Computed values

We ran r²SCAN on the MgScAu2Si2(11-20) surface [P-6m2] (film thickness 6.3 Å) and found that its mean NN distance is 2.556 angstrom, its slab thickness between the outermost nuclei is 4.325 angstrom and its shortest interatomic distance d_min is 2.453 angstrom.
When the Sr3InAlSi2(010) surface [Imm2] (film thickness 4.8 Å) is calculated with r²SCAN, the mean NN distance is 2.793 angstrom, the slab thickness between the outermost nuclei is 4.110 angstrom and the shortest interatomic distance d_min is 2.489 angstrom.
We ran GGA-PBEsol on the (001) surface of MnRhP [Pnma] (14.0 Å film) and found that its mean NN distance is 2.317 angstrom, its slab thickness between the outermost nuclei is 12.59 angstrom and its shortest interatomic distance d_min is 2.245 angstrom.
When the AgCrTe2(10-10) surface [R-3m] (film thickness 4.5 Å) is calculated with r²SCAN, the mean NN distance is 2.665 angstrom, the slab thickness between the outermost nuclei is 3.654 angstrom and the shortest interatomic distance d_min is 2.642 angstrom.
When the MgTl2SiTe4(100) surface [I-42m] (film thickness 4.2 Å) is calculated with HSE06, the mean NN distance is 2.813 angstrom, the slab thickness between the outermost nuclei is 2.780 angstrom and the shortest interatomic distance d_min is 2.533 angstrom.
When the Au3Sn2(010) surface [Fdd2] (film thickness 7.0 Å) is calculated with r²SCAN, the mean NN distance is 2.770 angstrom, the slab thickness between the outermost nuclei is 5.628 angstrom and the shortest interatomic distance d_min is 2.711 angstrom.
When the (11-20) surface of RbBrF6 [R-3m] (7.8 Å film) is calculated with HSE06, the mean NN distance is 1.985 angstrom, the slab thickness between the outermost nuclei is 6.809 angstrom and the shortest interatomic distance d_min is 1.801 angstrom.
We ran GGA-PBEsol on a (100) thin film of RhPdAs (≈8-Å-thick layer with the outermost Rh substituted by Co, indices in the ordered crystal's lattice basis) and found that its mean NN distance is 2.367 angstrom, its distance between the outermost atomic planes is 5.925 angstrom and its nearest-neighbour distance from a substitution site to the rest of the slab is 2.290 angstrom.
We ran r²SCAN+rVV10 on a 2D slab of Sn2PtSe6 [R-3] (number of layers: 2) and found that its mean NN distance is 2.558 angstrom and its distance between the outermost atomic planes is 9.055 angstrom.
When the RuNi4Ga5(110) surface [P4/mmm] (film thickness 6.2 Å) is calculated with r²SCAN, the mean NN distance is 2.465 angstrom, the slab thickness between the outermost nuclei is 4.450 angstrom and the shortest interatomic distance d_min is 2.370 angstrom.
When the MgBeZn2Te4(11-20) surface [P3m1] (film thickness 6.4 Å) is calculated with HSE06, the mean NN distance is 2.548 angstrom, the slab thickness between the outermost nuclei is 4.951 angstrom and the shortest interatomic distance d_min is 2.364 angstrom.
We ran r²SCAN on the (110) surface of La4YIn5 [P4/mmm] (5.4 Å film) and found that its mean NN distance is 3.349 angstrom, its slab thickness between the outermost nuclei is 3.356 angstrom and its shortest interatomic distance d_min is 3.225 angstrom.